Calculated properties

crystal & space group & case & theory & remark & result \\
\hline
Cs3KCl4 & Cmmm & neutral K vacancy (V_K), 32-atom host supercell & DSH & - & net spin magnetisation per cell 1 Bohr magnetons \\
2H-barium nickelate & P63/mmc & substitutional Cd on the Ni site (Cd_Ni), sublattice concentration 1/6 & r²SCAN+rVV10 & - & net spin magnetisation per cell 2 Bohr magnetons; maximum spin magnetic moment on a single atom 0.278 Bohr magnetons \\
CuHgF5 & P-1 & neutral Hg-on-Cu antisite (Hg_Cu), 28-atom host supercell & mBEEF & doubtful: the moment doesn't fit the electron count, so bands are partly filled on this k-mesh & net spin magnetisation per cell 1.717 Bohr magnetons; maximum spin magnetic moment on a single atom 1.069 Bohr magnetons \\
spinel GeCu2O4 & - & substitutional Zn on the Cu site (Zn_Cu), sublattice concentration 1/8 & r²SCAN+rVV10 & not the ground state & net spin magnetisation per cell 7 Bohr magnetons; maximum spin magnetic moment on a single atom 0.700 Bohr magnetons \\
PdAu2Cu4Sn5 & P3m1 & substitutional Mn on the Cu site (Mn_Cu) (site 1 of 4), sublattice concentration 1/12 & HSE06 hybrid DFT & doubtful & net spin magnetisation per cell 4.054 Bohr magnetons \\
Na5BrI4 & I4/mmm & Se substituting for I (site 2 of 2), 1 in 12 & r2SCAN meta-GGA & - & net spin magnetisation per cell 1 Bohr magnetons; maximum spin magnetic moment on a single atom 0.696 Bohr magnetons \\
In3Ga3P2As4 & P3m1 & neutral Ga vacancy (V_Ga) (site 2 of 3), 48-atom host supercell & DFT (PBEsol) & doubtful: the moment doesn't fit the electron count, so bands are partly filled on this k-mesh & net spin magnetisation per cell 0.544 Bohr magnetons; maximum spin magnetic moment on a single atom 0.051 Bohr magnetons \\
tellurium dioxide & Ima2 & substitutional N on the O site (N_O) (site 2 of 3), sublattice concentration 1/32 & DFT (PBEsol) & - & net spin magnetisation per cell 1 Bohr magnetons; maximum spin magnetic moment on a single atom 0.196 Bohr magnetons \\
BSF & Amm2 & substitutional Br on the S site (Br_S), sublattice concentration 1/8 & r²SCAN+D3(BJ) & doubtful: the moment doesn't fit the electron count, so bands are partly filled on this k-mesh & net spin magnetisation per cell 0.683 Bohr magnetons; maximum spin magnetic moment on a single atom 0.051 Bohr magnetons \\
wurtzite gallium phosphide & P63mc & substitutional Fe on the Ga site (Fe_Ga), sublattice concentration 1/18 & WC & doubtful: the moment doesn't fit the electron count, so bands are partly filled on this k-mesh & net spin magnetisation per cell 4.342 Bohr magnetons; maximum spin magnetic moment on a single atom 3.056 Bohr magnetons \\
Rb2GeCl4Br2 & I4/mmm & substitutional Se on the Cl site (Se_Cl), sublattice concentration 1/16 & r²SCAN+rVV10 & - & net spin magnetisation per cell 1 Bohr magnetons; maximum spin magnetic moment on a single atom 0.513 Bohr magnetons \\
ScAl5N6 & P31m & neutral Al vacancy (V_Al) (site 1 of 2), 36-atom host supercell & r2SCAN meta-GGA & - & net spin magnetisation per cell 3 Bohr magnetons; maximum spin magnetic moment on a single atom 0.623 Bohr magnetons \\
TiGeO4 & Pmmm & substitutional F on the O site (F_O) (next to 1 Ge and 2 Ti), sublattice concentration 1/24 & r2SCAN meta-GGA & - & net spin magnetisation per cell 1 Bohr magnetons; maximum spin magnetic moment on a single atom 0.396 Bohr magnetons \\
InNH5OF4 & P-1 & neutral H vacancy (V_H) (site 2 of 5), 24-atom host supercell & DFT (PBEsol) & - & net spin magnetisation per cell 1 Bohr magnetons; maximum spin magnetic moment on a single atom 0.682 Bohr magnetons \\
CrAuSe4 & P2/m & neutral Au vacancy (V_Au), 24-atom host supercell & HSE06 hybrid DFT & doubtful & net spin magnetisation per cell 0.000 Bohr magnetons; maximum spin magnetic moment on a single atom 3.174 Bohr magnetons \\
wolframite-type scandium tantalate & - & substitutional H on the O site (H_O) (next to 2 Sc and 1 Ta), sublattice concentration 1/16 & r²SCAN+D3(BJ) & - & net spin magnetisation per cell 1 Bohr magnetons \\
In4P2AsSb & Pm & neutral Sb-on-In antisite (site 7 of 8), 32-atom cell & BEEF-vdW & doubtful & net spin magnetisation per cell 0.109 Bohr magnetons; maximum spin magnetic moment on a single atom 0.012 Bohr magnetons \\
pseudowollastonite-type strontium metasilicate & - & substitutional Co on the Si site (Co_Si) (site 2 of 2), sublattice concentration 1/6 & r2SCAN meta-GGA & - & net spin magnetisation per cell 5 Bohr magnetons; maximum spin magnetic moment on a single atom 2.991 Bohr magnetons \\
cubic STO & Pm-3m & substitutional Ce on the Sr site (Ce_Sr), 12.5% Ce substitution & PBEsol+SOC & doubtful: the moment doesn't fit the electron count, so bands are partly filled on this k-mesh & net spin magnetisation per cell 0.738 Bohr magnetons; maximum spin magnetic moment on a single atom 0.797 Bohr magnetons; magnitude of the largest atomic orbital magnetic moment 0.574 Bohr magnetons \\
HfGe2SiO8 & C2/m & neutral Ge vacancy (V_Ge), 24-atom host supercell & r2SCAN meta-GGA & - & net spin magnetisation per cell 4 Bohr magnetons; maximum spin magnetic moment on a single atom 0.745 Bohr magnetons \\
MgMnHfSe4 & Imma & substitutional In on the Mn site (In_Mn), sublattice concentration 1/4 & r²SCAN+rVV10 & doubtful: the moment doesn't fit the electron count, so bands are partly filled on this k-mesh & net spin magnetisation per cell 4.914 Bohr magnetons; maximum spin magnetic moment on a single atom 4.504 Bohr magnetons \\
β-MgMoO4 & C2/m & Zr substituting for Mo (site 1 of 2), 1 in 4 & TASK & - & net spin magnetisation per cell 2 Bohr magnetons; maximum spin magnetic moment on a single atom 0.734 Bohr magnetons \\
SrMg2H6 & P4/mmm & neutral H vacancy (V_H) (site 1 of 3), 72-atom host supercell & N12 & - & net spin magnetisation per cell 1 Bohr magnetons; maximum spin magnetic moment on a single atom 0.035 Bohr magnetons \\
rock-salt gallium nitride & - & substitutional Ag on the Ga site (Ag_Ga), sublattice concentration 1/16 & PBEsol+SOC & doubtful: the moment doesn't fit the electron count, so bands are partly filled on this k-mesh & net spin magnetisation per cell 1.362 Bohr magnetons; maximum spin magnetic moment on a single atom 0.317 Bohr magnetons; magnitude of the largest atomic orbital magnetic moment 0.038 Bohr magnetons \\